Q: What does RPA@PBEsol//r2SCAN+rVV10 give for MoO2Cl2 on clean monoclinic HfO2(001) (associative (non-dissociative) adsorption at 0.95 nm⁻²) (remark: not checked against measurements; partly dissociated, with a bond stretched by over 18%; the surface is metastable, as it has a lower form; at best metastable, as a reacted form is lower in r2SCAN+rVV10; a bond of the surface opens)?
A: The Ead (negative values indicate attraction to the surface) is -3.65 eV.

Q: What does RPA@PBEsol//r2SCAN+rVV10 give for AlMe3 adsorbed on Mo(110), with half a layer of O in threefold hollows (2×1) (coverage 0.89 per nm², intact) (remark: not checked against measurements; counts from the monomer, though the vapour can be largely dimers; at best metastable, as a reacted form is lower in r2SCAN+rVV10)?
A: The Ead (negative values indicate attraction to the surface) is -1.19 eV.

Task: estimate the RPBE//rev-vdW-DF2 result for cyclo[CH(CH3)CH2CH2CH2CH2](ads) on Rh(211) (remark: the same calculation in rev-vdW-DF2 missed its lab check).
Answer: adsorption energy, with more negative values meaning stronger binding 0.34 eV and reaction energy of formation from gaseous CH4 and gaseous H2 5.19 eV

Task: estimate the r2SCAN+rVV10//rev-vdW-DF2 result for SiHCl3 adsorbed on the Si-terminated HfSi(210) surface (b < c < a) (remark: the same calculation in rev-vdW-DF2 missed its lab check; some starts fell apart, so it may be short-lived).
Answer: adsorption energy, with more negative values meaning stronger binding -1.72 eV and formation energy w.r.t. HCl(g) + SiH4(g) + H2(g) -4.25 eV

Q: What does rev-vdW-DF2//r2SCAN+rVV10 give for H2S on α-quartz SiO2(0001) with a surface F density of 9.7 nm⁻² (associative (non-dissociative) adsorption at 0.70 nm⁻²) (remark: not checked against measurements)?
A: The Ead (negative values indicate attraction to the surface) is -0.17 eV.

Task: estimate the rev-vdW-DF2 result for adsorbed pyridine on the bare Cu(100) surface (associative (non-dissociative) adsorption at 0.99 nm⁻²) (remark: the same calculation in r2SCAN+rVV10 missed its lab check).
Answer: Ead (negative values indicate attraction to the surface) -0.79 eV

Task: estimate the r2SCAN+rVV10 result for SiH3(NEt2) adsorbed on hydroxylated α-Al2O3(0001), with 15.3 bridging OH per nm² (associative (non-dissociative) adsorption at 0.73 nm⁻²) (remark: not checked against measurements).
Answer: Ead (negative values indicate attraction to the surface) -0.74 eV

Task: estimate the r2SCAN+rVV10 result for InMe3 adsorbed on bare anatase TiO2(101) (coverage 0.86 per nm², intact) (remark: not checked against measurements).
Answer: Ead (negative values indicate attraction to the surface) -1.20 eV

Task: estimate the optB88-vdW//rev-vdW-DF2 result for HF adsorbed on Ru(0001) precovered with 5.9 N per nm² (1.02 nm² cell) (remark: the same calculation in rev-vdW-DF2 missed its lab check on clean surfaces).
Answer: adsorption energy, with more negative values meaning stronger binding -0.40 eV and E_ads − E_ads(clean surface), positive if weaker -0.17 eV

Task: estimate the r2SCAN+rVV10 result for HNMe2 adsorbed on amorphous Si3N4 with 4.3 NH2 and 4.3 NH per nm² (coverage 0.86 per nm², intact) (remark: not checked against measurements; one small patch, and a learned potential made the glass; the surface is metastable, as it has a lower form).
Answer: Ead (negative values indicate attraction to the surface) -0.81 eV

Q: What does ωB97M-V//r2SCAN+rVV10 give for MeCHO adsorbed on amorphous Si2N2O with 1.7 NH2, 3.4 OH and 3.4 NH per nm² (coverage 0.85 per nm², intact) (remark: not checked against measurements; one small patch, and a learned potential made the glass; the surface is metastable, as it has a lower form; at best metastable, as a reacted form is lower in r2SCAN+rVV10)?
A: The Ead (negative values indicate attraction to the surface) is -1.22 eV.

Task: estimate the rev-vdW-DF2 result for SiH(NMe2)3 adsorbed on bare CoSi2(111), ending in a Si-Co-Si trilayer (associative (non-dissociative) adsorption at 0.91 nm⁻²) (remark: not checked against measurements; at best metastable, as a reacted form is lower in r2SCAN+rVV10).
Answer: Ead (negative values indicate attraction to the surface) -1.15 eV